[r2SCAN] PrRu3B2 (space group P6/mmm): Δ_SC (no 4f moments) = 0.44 meV, superconducting gap spread without 4f moments = 98 %, London magnetic penetration depth with 4f moments neglected = 55 nm, superconducting coherence length without 4f magnetic moments = 130 nm, electronic heat capacity coefficient renormalised by electron-phonon coupling = 14 mJ/(K² mol of formula units), N_↑(E_F) + N_↓(E_F) = 0.59 per eV per atom